## Sr5Zn6 (Cmmm)
r²SCAN results
cell length a: 4.503 angstrom
cell parameter along the b axis: 31.55 angstrom
c lattice constant: 4.623 angstrom

## TaIr2Cu (I4/mmm), neutral copper monovacancy (V_Cu), 32 atoms/cell
r²SCAN results
average outward movement of the atoms coordinating the defect site: -0.019 angstrom
maximum displacement of a host atom from its unrelaxed position: 0.038 angstrom